DFT results

ZrO₂ (space group Pca2₁, no. 29); r²SCAN (remark: signs depend on the cell's orientation); ionic Pockels tensor component r13^ion: 8.35 pm/V; ionic Pockels tensor component r33^ion: -6.90 pm/V; ionic Pockels tensor component r23^ion: 2.42 pm/V; ionic Pockels tensor component r51^ion: 1.28 pm/V; ionic Pockels tensor component r42^ion: 0.87 pm/V
Sr₂LaNbN₄ (space group Pmn2₁, no. 31); r²SCAN (remark: signs depend on the cell's orientation); ionic Pockels tensor component r33^ion: 5.05 pm/V; ionic Pockels tensor component r23^ion: -2.27 pm/V; ionic Pockels tensor component r13^ion: -2.17 pm/V; ionic Pockels tensor component r42^ion: -0.50 pm/V; ionic Pockels tensor component r51^ion: -0.61 pm/V
AgAuAl₂O₄ (space group P6̄m2, no. 187); r²SCAN (remark: signs depend on the cell's orientation); ionic Pockels tensor component r22^ion: 0.06 pm/V
GaAl3N4 (space group Cm); r²SCAN (remark: signs depend on the cell's orientation); ionic Pockels tensor component r51^ion: 0.93 pm/V; ionic Pockels tensor component r11^ion: 0.64 pm/V; ionic Pockels tensor component r13^ion: 0.81 pm/V; ionic Pockels tensor component r21^ion: -0.65 pm/V; ionic Pockels tensor component r33^ion: -0.47 pm/V; ionic Pockels tensor component r62^ion: -0.43 pm/V
Al₂CS (space group I4̄2d, no. 122); r²SCAN (remark: signs depend on the cell's orientation); ionic Pockels tensor component r63^ion: -0.20 pm/V; ionic Pockels tensor component r41^ion: -0.27 pm/V
MgGaAlO₄ (space group P4₁22, no. 91); r²SCAN (remark: signs depend on the cell's orientation); ionic Pockels tensor component r41^ion: 0.00 pm/V
Ag₂HgSiSe₃S (space group Cm, no. 8); r2SCAN and r2SCAN+rVV10 (remark: signs depend on the cell's orientation); ionic Pockels tensor component r11^ion: 6.54 pm/V; ionic Pockels tensor component r51^ion: 5.50 pm/V; ionic Pockels tensor component r13^ion: 4.87 pm/V; ionic Pockels tensor component r31^ion: 2.04 pm/V; ionic Pockels tensor component r53^ion: 0.93 pm/V; ionic Pockels tensor component r23^ion: -2.05 pm/V
KSb₄F₁₃ (space group I4̄, no. 82); r²SCAN (remark: signs depend on the cell's orientation); ionic Pockels tensor component r63^ion: 8.83 pm/V; ionic Pockels tensor component r13^ion: -7.22 pm/V; ionic Pockels tensor component r51^ion: -5.25 pm/V; ionic Pockels tensor component r41^ion: -0.49 pm/V
BaSi₆N₈ (space group Imm2, no. 44); r²SCAN (remark: signs depend on the cell's orientation); ionic Pockels tensor component r33^ion: -0.18 pm/V; ionic Pockels tensor component r23^ion: -0.18 pm/V; ionic Pockels tensor component r42^ion: -0.08 pm/V; ionic Pockels tensor component r51^ion: 0.30 pm/V; ionic Pockels tensor component r13^ion: 0.03 pm/V
ZnGa₂TeSe₃ (space group P1, no. 1); r2SCAN and r2SCAN+rVV10 (remark: signs depend on the cell's orientation); ionic Pockels tensor component r41^ion: 0.28 pm/V; ionic Pockels tensor component r63^ion: 0.15 pm/V; ionic Pockels tensor component r52^ion: 0.22 pm/V; ionic Pockels tensor component r23^ion: 0.25 pm/V; ionic Pockels tensor component r11^ion: 0.35 pm/V; ionic Pockels tensor component r53^ion: 0.35 pm/V
NaSb₃F₁₀ (space group P6₃, no. 173); r²SCAN (remark: signs depend on the cell's orientation); ionic Pockels tensor component r33^ion: -3.41 pm/V; ionic Pockels tensor component r51^ion: -2.26 pm/V; ionic Pockels tensor component r41^ion: 1.14 pm/V; ionic Pockels tensor component r13^ion: 0.15 pm/V
SrB₂Se₆ (space group Cmc2₁, no. 36); r2SCAN and r2SCAN+rVV10 (remark: signs depend on the cell's orientation); ionic Pockels tensor component r51^ion: 1.15 pm/V; ionic Pockels tensor component r23^ion: 0.66 pm/V; ionic Pockels tensor component r33^ion: 0.00 pm/V; ionic Pockels tensor component r42^ion: 0.19 pm/V; ionic Pockels tensor component r13^ion: -0.52 pm/V
In3PS3 (space group Pmn21); r2SCAN and r2SCAN+rVV10 (remark: signs depend on the cell's orientation); ionic Pockels tensor component r51^ion: -4.87 pm/V; ionic Pockels tensor component r13^ion: -0.04 pm/V; ionic Pockels tensor component r23^ion: 0.15 pm/V; ionic Pockels tensor component r42^ion: -0.06 pm/V; ionic Pockels tensor component r33^ion: 0.36 pm/V
BaAg₂SiSeS₃ (space group P1, no. 1); r²SCAN (remark: signs depend on the cell's orientation); ionic Pockels tensor component r43^ion: 2.86 pm/V; ionic Pockels tensor component r53^ion: 2.86 pm/V; ionic Pockels tensor component r11^ion: -1.31 pm/V; ionic Pockels tensor component r22^ion: -1.08 pm/V; ionic Pockels tensor component r62^ion: 1.42 pm/V; ionic Pockels tensor component r32^ion: 0.83 pm/V
AgMg₂InS₄ (space group Cm, no. 8); r²SCAN (remark: signs depend on the cell's orientation); ionic Pockels tensor component r31^ion: 2.20 pm/V; ionic Pockels tensor component r62^ion: -0.40 pm/V; ionic Pockels tensor component r23^ion: 1.29 pm/V; ionic Pockels tensor component r53^ion: 1.16 pm/V; ionic Pockels tensor component r11^ion: 1.10 pm/V; ionic Pockels tensor component r21^ion: 0.64 pm/V
BOF (space group Cm, no. 8); r2SCAN and r2SCAN+rVV10 (remark: signs depend on the cell's orientation); ionic Pockels tensor component r42^ion: 0.65 pm/V; ionic Pockels tensor component r62^ion: 0.66 pm/V; ionic Pockels tensor component r31^ion: -0.13 pm/V; ionic Pockels tensor component r21^ion: -0.03 pm/V; ionic Pockels tensor component r23^ion: -0.13 pm/V; ionic Pockels tensor component r53^ion: -0.04 pm/V